compound; space group; functional; result
Ti4B3C; Pm-3m; DFT (PBEsol); "Voigt-Reuss-Hill Poisson ratio ν_VRH 0.263; polycrystalline P-wave velocity 8.887 km s⁻¹; transverse elastic wave velocity in the polycrystal 5.043 km s⁻¹; elastic-constant Debye temperature TD 752.7 K"
CoIrNi4Zn2C2; I4/mmm; rMS-RPBEl; formation energy from the elements 0.02 eV per atom